First-principles data

## *Ir(CH2CHCH2)(CO)3 → *Ir(CH2CCH2)(CO)3 + *H on Ir(211) predosed with oxygen to 7.7 atoms nm⁻², slab area 1.82 × 10⁻¹⁴ cm² per cell
RPBE//rev-vdW-DF2 results
remark: the barrier may be too high, as the path starts above the reactants' lowest state
Ea,app (from the gas-phase reactant): 1.56 eV
coverage-induced shift of the transition-state energy from its clean-surface value, both relative to the gas phase: 3.24 eV

## the reaction CH3CH2OH* → CH2CH2OH* + H* on Ru(0001) precovered with 0.6 cymene per nm², 1.59 nm² cell, cymene: p-cymene
r²SCAN+rVV10//rev-vdW-DF2 results
remark: the same calculation in rev-vdW-DF2 missed its lab check on clean surfaces' barriers; any barrier to entering the layer is left out
Ea,app (from the gas-phase reactant): -0.24 eV